DFT results

Compound, Case, Method, Remark, Density of states within about 0.2 eV of the Fermi energy [states/eV per atom], Strain-induced change in total energy [meV atom⁻¹]
CuSnO2, "two-dimensional crystal, +2.4% in-plane uniaxial strain perpendicular to the shortest lattice vector, other dimensions fixed", PBE, doubtful, 0.340, 3.761